DFT results

r²SCAN predicts that Ni-for-Al substitution at the Σ3 (112)[11̄0] STGB of L1₂-ordered Al₃Sc (solute concentration per unit boundary area: 0.61 nm⁻²) has a nearest-neighbor Ni-Al distance (shortest) of 2.51 angstrom, a nearest-neighbor Ni-Sc distance (shortest) of 2.74 angstrom, a Bader-analysis charge state of the nickel solute (negative = electrons gained) of -1.62 e and an additional expansion perpendicular to the boundary plane vs. the clean boundary of -0.04 angstrom.